Ta3SiBi2 in Cmce / r2SCAN+rVV10 / volume 22.0 Å³ per atom
ZnVO2 in R-3m / r²SCAN / formation energy -1.85 eV per atom
Sr2Mn2OSe2F2 in I4/mmm / r²SCAN / density 5.11 g/cm³ / energy above competing phases -9 meV/atom / cohesive energy 4.77 eV/atom
CsRuClO6 in P-1 / r²SCAN / formation energy -0.86 eV per atom